First-principles data

Q: What does r2SCAN give for the 99Ru Mössbauer effect in Zr₂Ru₅InSi₂ [P4/mbm]?
A: The average Mössbauer isomer shift (IS) referenced to ruthenium metal is -0.40 mm/s.

Task: estimate the r2SCAN result for the 99Ru Mössbauer effect in Zr₂Ru₃Si₄ [C2/c].
Answer: average Mössbauer isomer shift (IS) referenced to ruthenium metal -0.35 mm/s

Q: What does r2SCAN give for the 99Ru Mössbauer effect in Sr₄Ru₄O₁₁ [P1]?
A: The average Mössbauer isomer shift (IS) referenced to ruthenium metal is -0.37 mm/s.

Q: What does r2SCAN give for the 99Ru Mössbauer spectrum of Mn2Ru4GaGe [R-3m]?
A: The average Mössbauer isomer shift (IS) referenced to ruthenium metal is -0.41 mm/s.